| Crystal | Theory | Remark | Transition-state energy relative to the adsorbed reactant [eV] |
|---|---|---|---|
| the reaction CH3NHC* → CH2NHC* + H* on Ru(10-11) | r²SCAN+rVV10//rev-vdW-DF2 | the same calculation in rev-vdW-DF2 missed its lab check | 0.82 |
| c-[CH(O)CHCHCHCH]* → CHCHCHCH(CH)O* on Mo(111) | r²SCAN+rVV10//rev-vdW-DF2 | the same calculation in rev-vdW-DF2 missed its lab check | 0.91 |